AlB2Ga2P5 (R3m, No. 160) by vdW-DF-cx => computed Eg 0.64 eV
ordered LaAlSe0.5S1.5 (Pm, No. 6) by AM05 => E_f -1.38 eV/atom
ordered Sr2.5Ca0.5MgAg2 (I4/mmm, No. 139) by HISS => volume per atom 32.6 Å³/atom
InNi5Te (P4/mmm, No. 123) by GGA-PBEsol => bulk modulus 159 GPa